Calculated properties

formula; symmetry; case; theory; remark; result
alpha-ZnP2; P43212, #96; -2.25% [001] uniaxial strain, lateral dimensions fixed; r2SCAN meta-GGA; without LO-TO splitting; highest optical phonon frequency at Γ 491 cm^-1
Ni2Cu2Al; I4/mmm; -; r2SCAN meta-GGA; -; formation energy -0.26 eV atom⁻¹